rutile ZnF2 in P42/mnm, no spin by r2SCAN+rVV10 => density 5.02 g/cm³, cohesive energy 3.77 eV/atom [experiment: ZnF2 (P42/mnm): cohesive energy = 3.63 eV per atom (heats of formation); ZnF2 (tetragonal, P42/mnm): density = 4.9 g/cm³]
trigonal Mg₂Ga₂Ti₂O₉ in P3̄c1, treated as non-magnetic by r2SCAN+U => formation energy -2.9 eV/atom
PbZnF6 in R-3, (01-12) surface by HSE06, as a correction to r2SCAN+rVV10 => ionisation energy by HSE06 11.54 eV, electron affinity by HSE06 at the most stable face 7.41 eV
orthorhombic RaGd₂O₄ in Pnma by r²SCAN => volume 17 Å³/atom
hexagonal NaBC in P6₃/mmc by r2SCAN+rVV10 => formation energy -0.1 eV/atom
orthorhombic In₂GeSe₄ in I222 by r2SCAN+rVV10 => density 5.06 g/cm³, energy above competing phases 126 meV/atom, cohesive energy 3.32 eV/atom
orthorhombic CdGaAsS in Pca2₁ by r2SCAN+rVV10 => formation energy -0.6 eV/atom
orthorhombic Y₂Ti₃O₉ in Pnma by HSEsol => formation energy -3.5 eV/atom
barite-type BaSeO₄ by evGW0 from r2SCAN => least direct gap by evGW0 7.95 eV
orthorhombic La₃Sb₂Te in Immm by GGA-PBEsol => surface energy of the lowest termination of the easiest face 0.55 J/m², work function of the lowest termination of the easiest face 3.33 eV
triclinic Ca₁₁Cd(O₂)₆F₁₂ in P1 by HSE06 => computed band gap with spin-orbit coupling 5.03 eV
tetragonal Zr₃TiO₈ in I4̄2m, face: (1 1 2) by r2SCAN+rVV10 => share of the equilibrium shape on {112} 11 %